Within r²SCAN, an O atom (bonded to 2 In and 1 Ga; 3.29 Å from the defect) at an O vacancy (charge 0; the missing O was bonded to 2 Ga and 1 Zn; nearest metals Zn at 1.6 Å, Ga at 1.8 Å, Ga at 1.8 Å, Zn at 3.2 Å and In at 3.4 Å) in a-InGaZnO₄ model prepared by cooling at 270 K/ps (remark: not checked against measurements; a learned potential made the glass; with the core hole its sign may differ) is found to have an initial-state O 1s core-level binding energy shift relative to the O average in the defect-free film of -0.22 eV and an initial-state ΔBE(O 1s) vs. the same atom without the defect of 0.03 eV.
the gas-phase reaction NbEt5 → NbEt4 + Et was studied in a collision-limit estimate on r2SCAN-D4//PBE0-D3(BJ) (remark: not checked against measurements), where its upper-limit estimate of log10(k_∞ / s⁻¹) at T = 200 °C equals 3.4, its upper-limit estimate of log10(k_∞ / s⁻¹) at T = 300 °C equals 6.6 and its upper-limit estimate of log10(k_∞ / s⁻¹) at T = 400 °C equals 8.7.
lone rhenium adatom on suspended monolayer 1H-MoS₂ with one Mo and three of its coordinating S atoms missing, cut from the upper surface (binding site reached from above, in-plane periodic sheet, 77 atoms per cell excluding the adatom) was studied in r2SCAN+rVV10, where its highest occupied molecular orbital (HOMO) energy with respect to the vacuum on the atom's side of the sheet equals -5.71 eV and its lowest unoccupied molecular orbital (LUMO) energy with respect to the vacuum on the atom's side of the sheet equals -5.30 eV.
Within r2SCAN+rVV10, PhSH adsorbed on bare θ-TaN(0001), ending in Ta (coverage 1.12 per nm², intact) (remark: the surface is metastable, as it has a lower form; at best metastable, as a reacted form is lower in r2SCAN+rVV10) is found to have a total Bader charge summed over the adsorbate atoms, net of nuclear charge of -2.47 e and a Φ(with adsorbate) − Φ(without adsorbate) of -1.23 eV.
dissociation of cyclo[CH₂CH₂CH₂CH₂CH₂]* into cyclo[CH₂CH₂CH₂CH₂CH]* and H* on the Al-terminated (001) slab of θ-CuAl₂ was studied in rev-vdW-DF2 (remark: this method missed its lab check), where its activation energy from the adsorbed reactant equals 1.27 eV and its E_TS relative to the gas-phase reactant equals 0.88 eV.
Within r2SCAN with a full core hole, an O atom (neighbours Zn at 1.88 Å (which has 4 O), Zn at 1.98 Å (4 O), Zn at 2.05 Å (4 O), In at 2.28 Å (6 O)) in amorphous ternary oxide containing indium and zinc in a mole ratio of 1 to 3 (pristine structure from quench run 3, 1 eV line broadening, absolute energy scale set by the measured peak of ZnO) (remark: such values missed their lab check; a learned potential made the glass) is found to have a leading-edge position of the O K-edge XAS at σ_abs = 0.25 Mb of 531.75 eV, an absorption-weighted mean photon energy ⟨E⟩ at the O K edge from 528 to 548 eV of 538.57 eV, an O K-edge NEXAFS peak position (1st of 4) of 534.9 eV, an energy position of oxygen K-edge XANES peak 2 of 4 of 537.9 eV, an O K-edge absorption peak energy (3rd of 4 peaks) of 544.2 eV and a photon energy of the 4th of 4 absorption maxima at the oxygen K edge of 546.6 eV.
The reaction Ru(tmm)(CO)3 → Ru(tmm)(CO)2* + CO (Ru(tmm)(CO)3 = tricarbonyl(trimethylenemethane)ruthenium) at a full inhibitor layer of (dimethylamino)trimethylsilane (bound by SiMe3(NMe2) + H* → SiC3H9* + C2H7N; 2.8 per nm²), less one molecule per cell, on non-crystalline SiO₂ with 4.1 surface OH groups per square nanometer (A = 1.45 nm², P = 10 Pa) was studied in transition-state theory on HSE06-D3(BJ)//r2SCAN+rVV10 (remark: not checked against measurements; one patch of a glass that a learned potential made; the slab has a lower form; with estimated vibrations), where its log10 of the net rate per site in s⁻¹ at 150 °C, ignoring competing reactions equals -17.1, its log10 of the net rate per site in s⁻¹ at 250 °C, ignoring competing reactions equals -14.2 and its log10 of the net rate per site in s⁻¹ at 350 °C, ignoring competing reactions equals -12.2.
The reaction Ru(C6H6)(chd) → Ru(chd)* + C6H6* (Ru(C6H6)(chd) = (benzene)(1,3-cyclohexadiene)ruthenium) at a full inhibitor layer of butanethiol (bound by BuSH → C4H9S* + ½ H2; 5.7 per nm²), less one molecule per cell, on bare Ru(0001) (1.57 nm² cell, gas at 10 Pa) was studied in transition-state theory on rev-vdW-DF2//r2SCAN+rVV10 (remark: not checked against measurements; a structure isn't fully relaxed; an upper limit; from a constrained structure, not a true saddle; the final products' energy is unknown; the true top may be higher; with estimated vibrations), where its log10 of the net rate per site in s⁻¹ at 150 °C, ignoring competing reactions equals -21.0, its log10 of the net rate per site in s⁻¹ at 250 °C, ignoring competing reactions equals -17.4 and its log10 of the net rate per site in s⁻¹ at 350 °C, ignoring competing reactions equals -14.9.
Within r2SCAN+rVV10, single Ru atom on freestanding 1H-MoS₂ monolayer with an S divacancy formed by removing the top and bottom S atoms of one column (transition-state structure for through-plane migration across the sheet) is found to have a d_⊥ from the sheet mid-plane of 0.00 Å, a net Bader charge of Ru of -0.37 e, a site-projected moment of Ru (Hirshfeld scheme) of 0.91 μ_B, a total magnetic moment of 2 μ_B, a minimum Ru–Mo distance of 2.19 Å and a deformation energy, E_def, of the 2D sheet of 3.68 eV.
Within r²SCAN, InP (F-43m) with a substitutional tellurium concentration of 1.2×10²¹ cm⁻³ (6.25% of the phosphorus sublattice) (ordered neutral dopants, r2SCAN+rVV10 lattice parameters of the pristine host, spin-orbit coupling neglected) (remark: the same calculation in HSE06 missed its lab check; the sampled k-points may miss some valleys) is found to have an E_F − E_V of 2.104 eV, a blue shift of the absorption edge of 1.122 eV, a m*_e,opt of 0.298 m_e and a bare plasma frequency ω_p of 2.38 eV.
Within ωB97M-V//ωB97X-D3(BJ), the gas-phase Cl-loss channel [IrCl₃(NH₂)]⁺ → [IrCl₂(NH₂)]⁺ + Cl (remark: not checked against measurements) is found to have a D(0 K) of 1.95 eV.
trimethyl(pyrrolidino)silane adsorbed on amorphous HfO2 with 6.7 OH per nm² (undissociated, 0.84 molecules/nm²) was studied in r2SCAN+rVV10 (remark: one small patch, and a learned potential made the glass), where its surface deformation energy equals 0.31 eV, its deformation energy of the adsorbate equals 0.24 eV, its interaction energy between the deformed adsorbate and the deformed surface equals -1.80 eV and its E_c^nl contribution to E_ads equals -0.82 eV.